Computed values

NbRhCo2Ni2 [Imm2] / r2SCAN meta-GGA / ρ 9.772 g/cm³ / nearest-neighbor distance averaged over all atoms 2.453 angstrom / length of lattice vector a 4.611 angstrom / lattice parameter b 4.738 angstrom / cell length c 6.706 angstrom / average nearest-neighbor distance around Ni (CN = 6) 2.359 angstrom